First-principles data

Compound, Symmetry, System, Functional, Remark, Result
a-HfO2 (6.7 OH/nm²), -, "MoCl5 adsorbed on a full inhibitor layer of ethanol (bound by EtOH + OH* → C2H5O* + H2O; 5.9 per nm²), less one molecule per cell,, 1.19 nm² supercell, gas pressure 10 Pa", transition-state theory on rev-vdW-DF2//r2SCAN+rVV10, "not checked against measurements; its electronic state is in doubt; one patch of a glass that a learned potential made; the adsorbed precursor has a lower state, perhaps behind a barrier; with estimated vibrations", "log10(θ) at adsorption-desorption equilibrium for the intact molecule, 400 °C, reactions ignored -8.9"
bixbyite indium oxide, -, "Bi at the In position (Bi_In), In site type: 6 × O at mean 2.19 Å, spin polarization 1 μB at q = +1 and 0 μB at q = 0", r2SCAN meta-GGA, "such barriers missed their lab check, and real ones can be far lower", "height of the crossing point above the initial-state minimum in the configuration coordinate diagram, electron capture at q = +1 0.00 eV; ΔEb for e⁻ capture (Marcus), initial charge state +1 0.00 eV"
"threefold-coordinated Si atom with one dangling bond and three O neighbours, near the interface between SiO2 and Si0.75Ge0.25(001) strained to the Si lattice", -, "3.6 Å into the amorphous SiO2 from interface 2, total charge 0, reaction: Si-H + H2O → Si-OH + H2", HISS, one path at one site in one model; an end point may not be fully relaxed; the path dips below its start; not checked against measurements, relative energy of the initial configuration (zero: neutral passivated defect alone + gaseous H2O) -0.17 eV
aqueous Si-Si cleavage reaction between HF and the SiH(OH)2-SiH3 cluster model of silicon, -, "with 3 extra explicit water molecules and 1 M etchant, via an associative route", DLPNO-CCSD(T)/CBS//B3LYP-D4 plus ωB97M-V/SMD solvation, this method missed its lab check, "Gibbs energy change ΔG for forming the prereaction complex from the separated reactants at 25 °C 23.7 kJ mol⁻¹; Gibbs free energy of the first transition state (Si-F bond formation and H transfer) relative to the separated reactants at 25 °C 60.7 kJ mol⁻¹; ΔG(separated reactants → intermediate adduct) at 25 °C 55.3 kJ mol⁻¹; ΔG‡ of TS2 for Si–Si scission with 3 H transfers at 25 °C, measured from the separated reactants 80.1 kJ mol⁻¹; Gibbs free energy of the product complex relative to the separated reactants at 25 °C -117.9 kJ mol⁻¹"
the aqueous equilibrium [CoCl(H2O)5]²⁺ + Cl⁻ ⇌ [CoCl2(H2O)4]⁺ + H2O, -, -, ωB97M-V/SMD//B3LYP-D4 with 12 explicit outer waters, this method missed its lab check; the method's mean absolute error on like measurements is 1.8 log units, "log K for binding at 25 °C -0.6; standard free energy of reaction (ΔG°_r, 25 °C) 3.7 kJ mol⁻¹"
reaction Ru(dmpd)* + H* → Ru* + Hdmpd* on Ru(0001), -, "Hdmpd: 2,4-dimethyl-1,3-pentadiene, dmpd: 2,4-dimethylpentadienyl", rev-vdW-DF2, this method puts whole depositions too far uphill, "surface reaction energy ΔE, each adsorbate in its own cell 0.21 eV"
isolated Zr⁰–In⁰ atom pair, -, "lowest-lying state found, taken as positive with the positive pole at In", scalar-relativistic r2SCAN, -, electric dipole moment at an internuclear distance of 0.3 Å -1.23 D; electric dipole moment at an internuclear distance of 0.35 Å -2.87 D; electric dipole moment at an internuclear distance of 0.4 Å 0.27 D; electric dipole moment at an internuclear distance of 0.45 Å -0.96 D; electric dipole moment at an internuclear distance of 0.5 Å -3.10 D; electric dipole moment at an internuclear distance of 0.6 Å -4.29 D
antiparallel bilayer of PtS2 on H-MoTe2 in AbA CbA stacking, -, "site order bottom to top, uppercase = anion, coherently strained layers", HSE06 on r2SCAN+rVV10 geometries, not checked against measurements, "vacuum-aligned VBM at K (upper-side vacuum) -5.426 eV; contribution of layer 1 from the bottom to the valence band maximum 99 %; contribution of layer 2 from the bottom to the valence band maximum 1 %; energy of the conduction band bottom at 0.50 of the Γ-to-M distance, measured from the vacuum level above -4.373 eV; layer-projected weight of the conduction band minimum (CBM) on layer 1 from the bottom 9 %; layer-projected weight of the conduction band minimum (CBM) on layer 2 from the bottom 91 %"
an isolated pair of neutral Cr and Y atoms, -, "lowest electronic state found, classical scattering by the repulsive part of the potential, by centre-of-mass energy", scalar-relativistic ωB97M-V, not checked against measurements, diffusion cross section at 100 eV 3.76 Å²; diffusion cross section at 300 eV 2.39 Å²; diffusion cross section at 1000 eV 1.32 Å²; diffusion cross section at 3000 eV 0.662 Å²
O vacancy in the vicinity of the a-Al2O3/a-ZrO2 interface, -, "0.1 Å from interface 1 in a-Al2O3, coordinated by 1 Al and 2 Zr", HSE06 hybrid DFT, one site in one model; one charge is only metastable; the glass itself may hold the carrier; the defect moves or rebonds away from this site; a nearby site is lower; a lower state of another sort isn't counted; this method missed its lab check, "Et − Ev (+1/0), a-ZrO2 5.44 eV; trap depth below the conduction band of amorphous ZrO2, +1/0 transition -0.38 eV; Et − Ev (+1/0), a-Al2O3 5.49 eV; trap depth below the conduction band of amorphous Al2O3, +1/0 transition -0.05 eV"
baddeleyite (zirconia), -, "Ge–vacancy complex (Ge_Zr–V_O), global-minimum configuration found for each charge state", HSE06 hybrid DFT, it may have changed its form; not checked against measurements, "ΔE_form (+2% biaxial strain, (001) plane, q = +2, EF at VBM) 106 meV"
MgO (magnesium oxide), Fm-3m, pure shear stress on the (110) plane in the [001] direction, r2SCAN meta-GGA, not checked against measurements; in r2SCAN an instability sets in before the peak, shear strain (engineering) at peak stress 33.8 %